| Compound | Space group | System | Functional | Phonon frequency below which 50% of the heat is carried [cm-1] | Phonon frequency below which 90% of the heat is carried [cm-1] |
|---|---|---|---|---|---|
| ZnPdTeO6 | P-31c | at 600 K | r²SCAN | 75 | 239 |
| Ba1 O3 Si1 | C2/c, #15 | at 300 kelvin | r²SCAN | 42 | 94 |
| Al1 Ba1 In1 Te4 | P4/nbm, #125 | at 600 kelvin | r²SCAN+rVV10 | 27 | 69 |
| K2NaGaP2 | Ibam | at 300 K | r²SCAN+rVV10 | 50 | 133 |
| Ca2 Ga1 O6 Sb1 | P2_1/c, #14 | at 600 kelvin | r²SCAN | 87 | 312 |
| O7 Sr1 V2 Zn1 | P2_1/c, #14 | at 300 kelvin | r²SCAN | 52 | 138 |
| Rb2USi4O12 | P-1 | at 300 K | r²SCAN | 157 | 619 |
| Br3 Mo1 | P6_3/mcm, #193 | at 600 kelvin | r²SCAN+U+rVV10 | 48 | 209 |